DFT results

Ga₂AlIn₃N₆ [P31m] by DFT-PBEsol (remark: doubtful) -> mean electronic relative permittivity 7.324, long-wavelength refractive index (mean over directions) 2.706
GeSi₂N₄ [P2₁/m], neutral silicon vacancy (VSi) (site 1 of 2), 28-atom supercell, elemental reference states by PBE+D3 (remark: doubtful: it includes the strain energy of another functional's geometry) -> formation energy 11.4 eV
SnGeSb₄Te₈ [P2/m], two-dimensional crystal, 2 ML by HSE06@PBE -> calculated band gap 0.6 eV
GaTlGe₂Te₂ [R3m], two-dimensional crystal, 1 monolayer by PBE+D3(BJ) -> cleavage energy 0.4 J/m2